DFT results

| compound | case | method | remark | decimal log of the ratio of uptake rates on oxidized Co and on SiO₂ at 150 °C | decimal log of the ratio of uptake rates on oxidized Co and on SiO₂ at 250 °C | decimal log of the ratio of uptake rates on oxidized Co and on SiO₂ at 350 °C |
|---|---|---|---|---|---|---|
| oxidised Co versus amorphous SiO₂ pair: wurtzite CoO(0001) (5.7 bridging OH nm⁻²) against SiO₂ with 4.1 OH nm⁻² | initial uptake of dicarbonyl(cyclopentadienyl)(ethyl)ruthenium with no inhibitor, 10 Pa precursor partial pressure | transition-state theory on rev-vdW-DF2//r²SCAN+rVV10 (no better than guessing on published processes) | this method missed its lab check on sticking probabilities; first steps on ideal surfaces, not a film's selectivity; one patch of a glass that a learned potential made; the slab has a lower form; this approach missed its lab check on selectivity; this method nearly closes the oxide's gap; uptake on SiO2 is rough | -5.6 | -4.7 | -4.1 |